First-principles data

crystal, case, theory, remark, piezoelectrically stiffened longitudinal sound velocity along the c axis [km s⁻¹]
wurtzite AlN with Gd on 16.7% of the cation sites, "(0001) film at 0% biaxial strain, one quasi-random Al40Gd8N48 cell", LDA, not checked against measurements, 8.32
"Sc-doped wurtzite AlN with Sc on 41.7% of cation sites, confined to alternate (0001) planes", fully relaxed Al28Sc20N48 supercell, PBEsol, -, 8.26
"Ga0.75Sc0.25N (wurtzite), Gd content 4.17% of cation sites", "no applied stress, one SQS realization with cell contents Ga34Sc12Gd2N48", r2SCAN+rVV10, not checked against measurements, 7.03
"GaN (wurtzite), Mg content 8.33% and Si content 8.33% of cation sites", "no applied stress, one SQS realization with cell contents Ga40Mg4Si4N48", r2SCAN, not checked against measurements, 8.24
wurtzite AlN with Lu on 16.7% of the cation sites, "(0001) film at +1% biaxial strain, one quasi-random Al40Lu8N48 cell", r2SCAN, not checked against measurements, 8.08
"GaN (wurtzite), Lu content 50% of cation sites", "no applied stress, one SQS realization with cell contents Ga24Lu24N48", HSE06, not checked against measurements, 5.05
"AlN (wurtzite), In content 33.3% of cation sites", "(0001) film, +2% biaxial strain, one Al32In16N48 SQS", r2SCAN, not checked against measurements, 8.12
"AlN (wurtzite), Ca content 16.7% and Ti content 16.7% of cation sites", "(0001) film, -2% biaxial strain, one Al32Ca8Ti8N48 SQS", r2SCAN, not checked against measurements, 9.28
"AlN (wurtzite), Zn content 8.33% and Si content 8.33% of cation sites", "(0001) film, +1% biaxial strain, one Al40Zn4Si4N48 SQS", r2SCAN, not checked against measurements, 10.44
cation-deficient wurtzite AlN with 2.08% of cation sites vacant to compensate O on 6.25% of anion sites, "(0001) film, ε_biaxial = +2%, Al47N45O3 per cell", r2SCAN, not checked against measurements, 10.48
C/O co-substituted wurtzite-type Al0.67Sc0.33N with anion fractions x_C = 4.17% and x_O = 4.17%, "no applied stress, one SQS realization with cell contents Al32Sc16C2N44O2", PBEsol, -, 8.50
wurtzite AlN with In on 8.33% of the cation sites and Lu on 8.33% of the cation sites, "stress-free, one quasi-random Al40In4Lu4N48 cell", r2SCAN, -, 8.88
wurtzite AlN with Mg on 16.7% of the cation sites and Ti on 16.7% of the cation sites, "(0001) film at +1% biaxial strain, one quasi-random Al32Mg8Ti8N48 cell", LDA, not checked against measurements, 8.80
wurtzite Al0.75Sc0.25N with La on 8.33% of the cation sites, "(0001) film at 0% biaxial strain, one quasi-random Al32Sc12La4N48 cell", r2SCAN, not checked against measurements, 8.45
wurtzite GaN with Be on 16.7% of the cation sites and Sn on 16.7% of the cation sites, "stress-free, one quasi-random Ga32Be8Sn8N48 cell", r2SCAN+rVV10, not checked against measurements, 7.79
"GaN (wurtzite), Mg content 8.33% and Zr content 8.33% of cation sites", "no applied stress, one SQS realization with cell contents Ga40Mg4Zr4N48", LDA, not checked against measurements, 7.57
"AlN (wurtzite), La content 33.3% of cation sites", "(0001) film, -3% biaxial strain, one Al32La16N48 SQS", PBEsol, not checked against measurements, 6.90
wurtzite Al0.67Sc0.33N with Zn on 6.25% of the cation sites and compensating vacancies on 2.08% of the N sites, "stress-free, one quasi-random Al29Sc16Zn3N47 cell", LDA, -, 8.20
wurtzite AlN with Zn on 16.7% of the cation sites and Ti on 16.7% of the cation sites, "stress-free, one quasi-random Al32Zn8Ti8N48 cell", LDA, -, 8.90
"AlN (wurtzite), Y content 41.7% of cation sites", "no applied stress, one SQS realization with cell contents Al28Y20N48", HSE06, -, 7.46
"GaN (wurtzite), Be content 16.7% and Ti content 16.7% of cation sites", "no applied stress, one SQS realization with cell contents Ga32Be8Ti8N48", r2SCAN, not checked against measurements, 7.81
"GaN (wurtzite), Ca content 25% and Ta content 12.5% of cation sites", "no applied stress, one SQS realization with cell contents Ga30Ca12Ta6N48", r2SCAN+rVV10, not checked against measurements, 5.21
Mg/Hf co-substituted wurtzite-type AlN with cation fractions x_Mg = 12.5% and x_Hf = 12.5% and the dopants fully segregated to every second cation plane normal to [0001], fully relaxed Al36Mg6Hf6N48 supercell, r2SCAN+rVV10, -, 8.54
wz-Al0.67Sc0.33N alloyed with As at an anion fraction of 2.08%, "no applied stress, one SQS realization with cell contents Al32Sc16N47As", PBEsol, -, 8.45
"GaN (wurtzite), Ca content 8.33% and Ti content 8.33% of cation sites", "(0001) film, +2% biaxial strain, one Ga40Ca4Ti4N48 SQS", PBEsol, not checked against measurements, 7.11
wurtzite ZnO with Mg on 33.3% of the cation sites, "stress-free, one quasi-random Zn32Mg16O48 cell", r2SCAN+rVV10, not checked against measurements, 6.86
wurtzite Al0.75Sc0.25N with Y on 8.33% of the cation sites, "(0001) film at -1% biaxial strain, one quasi-random Al32Sc12Y4N48 cell", r2SCAN+rVV10, not checked against measurements, 8.85
"ZnO (wurtzite), Mg content 4.17% of cation sites", "no applied stress, one SQS realization with cell contents Zn46Mg2O48", r2SCAN+rVV10, not checked against measurements, 6.54
"Al0.67Sc0.33N (wurtzite), Zn content 2.08% and Ti content 2.08% of cation sites", "no applied stress, one SQS realization with cell contents Al30Sc16TiZnN48", HSE06, -, 8.63
wurtzite AlN with Ga on 12.5% of the cation sites and Gd on 12.5% of the cation sites, "stress-free, one quasi-random Al36Ga6Gd6N48 cell", HSE06, -, 8.55
"GaN (wurtzite), Mg content 12.5% and Zr content 12.5% of cation sites", "no applied stress, one SQS realization with cell contents Ga36Mg6Zr6N48", HSE06, not checked against measurements, 7.21
wurtzite Al0.75Sc0.25N in which Be replaces 12.5% of the cations and 4.17% of the N sites are left vacant for charge compensation, "no applied stress, one SQS realization with cell contents Al30Sc12Be6N46", PBEsol, -, 8.32